Simulation summary

- orthorhombic BaSrGeO4 (No. 19), at a temperature of 300 K: DFT-r2SCAN median phonon MFP for thermal transport 9.5 nm, median group velocity of heat-carrying phonons 2.3 km s⁻¹, median phonon scattering time for heat-carrying modes 3.3 ps
- monoclinic Ga2Al2GeO8 (No. 12), at a temperature of 300 K: DFT-r2SCAN median phonon MFP for thermal transport 79 nm, median group velocity of heat-carrying phonons 4.1 km s⁻¹, median phonon scattering time for heat-carrying modes 17 ps
- MgZrRhAl (F-43m), at 300 K: DFT-r2SCAN median phonon MFP for thermal transport 31 nm, median group velocity of heat-carrying phonons 2.9 km s⁻¹, median phonon scattering time for heat-carrying modes 10 ps
- monoclinic KSbO2 (No. 15), at a temperature of 300 K: DFT-r2SCAN median phonon MFP for thermal transport 16 nm, median group velocity of heat-carrying phonons 2.3 km s⁻¹, median phonon scattering time for heat-carrying modes 7.1 ps
- tetragonal BeZnSi2P4 (No. 82), at a temperature of 300 K: DFT-r2SCAN median phonon MFP for thermal transport 500 nm, median group velocity of heat-carrying phonons 3.9 km s⁻¹, median phonon scattering time for heat-carrying modes 100 ps
- monoclinic TlErP2Se6 (No. 4), at a temperature of 300 K: r2SCAN+rVV10 median phonon MFP for thermal transport 35 nm, median group velocity of heat-carrying phonons 1.5 km s⁻¹, median phonon scattering time for heat-carrying modes 19 ps
- monoclinic KHC3O2 (No. 14), at a temperature of 300 K: DFT-r2SCAN median phonon MFP for thermal transport 7.1 nm, median group velocity of heat-carrying phonons 2.0 km s⁻¹, median phonon scattering time for heat-carrying modes 3.1 ps
- HgCd2Te3 (Cmc21), at 300 K: r2SCAN+rVV10 median phonon MFP for thermal transport 20 nm, median group velocity of heat-carrying phonons 1.3 km s⁻¹, median phonon scattering time for heat-carrying modes 18 ps
- orthorhombic Mg7SiN6 (No. 72), at a temperature of 600 K: DFT-r2SCAN median phonon MFP for thermal transport 20 nm, median group velocity of heat-carrying phonons 5.1 km s⁻¹, median phonon scattering time for heat-carrying modes 3.2 ps
- monoclinic MnCr2Se4 (No. 12), at a temperature of 300 K: DFT-r2SCAN median phonon MFP for thermal transport 20 nm, median group velocity of heat-carrying phonons 2.3 km s⁻¹, median phonon scattering time for heat-carrying modes 8.9 ps
- monoclinic Ba2GaGeN (No. 11), at a temperature of 300 K: r2SCAN+rVV10 median phonon MFP for thermal transport 34 nm, median group velocity of heat-carrying phonons 2.0 km s⁻¹, median phonon scattering time for heat-carrying modes 16 ps
- orthorhombic MnNb2O6 (No. 60), at a temperature of 600 K: r2SCAN+U median phonon MFP for thermal transport 12 nm, median group velocity of heat-carrying phonons 3.0 km s⁻¹, median phonon scattering time for heat-carrying modes 3.7 ps